Computed values

The (001) surface of Ba4Mn3O10 in Cmce (ending in half a plane of O over BaMnO2, Ba, 2 O, Mn, 2 O, Ba, BaMnO2, 2 O and Mn, from the bulk band edges) was studied in HSE06, where its CBM depth below vacuum equals 2.89 eV.

CoPt<sub>2</sub>(101) in I4/mmm, #139 (top layer half a plane of Co, then Pt) was studied in r2SCAN, where its work function Φ equals 4.86 eV.

Within r2SCAN+rVV10, a neutral Te vacancy (V<sub>Te</sub>) in Sb<sub>4</sub>SiTe<sub>7</sub> in P-3m1, #164 (site 2c at 0 0 0.22, Te-rich) is found to have a ΔE<sub>f</sub> of 1.39 eV.

Within r2SCAN, ScGa<sub>2</sub>(011) in Imma, #74 (top layer Ga, then ScGa) is found to have a surface energy σ of 1.16 J/m2.

The (001) surface of PdPtZn in Pm (ending in PdPt over Zn and Pd) was studied in r2SCAN, where its work function Φ equals 5.37 eV.

Within HSE06, Cl at the O position (Cl<sub>O</sub>) in high-temperature barium germanate (site 4a at 0.24 0.62 0.68) is found to have a (+/-) defect level above the top of the valence band of 3.60 eV and a (+/-) defect level below the bottom of the conduction band of 1.89 eV.

NaCdSb(001) in Pnma, #62 (top layer Na, then Sb, from the bulk band edges) was studied in HSE06, where its VBM depth below vacuum equals 3.47 eV.

Within r2SCAN+rVV10, As<sub>2</sub>Se<sub>2</sub>S(001) in C2/m, #12 (top layer As, then Se, from the bulk band edges) is found to have a CBM depth below vacuum of 4.09 eV.

Fe on Cd's site in Cd4TeSeS2 in I-42m was studied in r2SCAN+rVV10 with HSE06 band edges, where its photoluminescence linewidth at 300 K for recombination of a conduction-band electron with the defect in charge state +1 equals 0.27 eV.

vacancy-ordered double perovskite rubidium hexaiodotellurate(100) in P4/mnc, #128 (top layer I, then I and Rb<sub>2</sub>TeI<sub>2</sub>) was studied in r2SCAN+rVV10, where its average surface stress (f<sub>xx</sub> + f<sub>yy</sub>)/2 (positive in tension) equals 0.1 N/m.

LaCoGe<sub>2</sub>(001) in Cmcm, #63 (top layer LaCoGe<sub>2</sub>, then LaCoGe<sub>2</sub>) was studied in r2SCAN, where its work function Φ equals 3.82 eV.

MgSnF<sub>4</sub>(111) in P-1, #2 (top layer SnF, then F) was studied in r2SCAN, where its shift of the outer Sn atoms toward the vacuum, relative to the slab midplane equals -0.19 angstrom and its shift of the outer F atoms toward the vacuum, relative to the slab midplane equals -0.12 angstrom.